Calculated properties

compound	space group	method	E_form [eV atom⁻¹]
TaO5As	P4/n	DFT-HSE06	-2.10
La3SbSe3	R3c	DFT-r2SCAN	-2.10